Calculated properties

A (010) slab of Cu2ZnSiS3Te (Cm) (7.5 Å film) was studied in r²SCAN, where its IP equals 5.67 eV.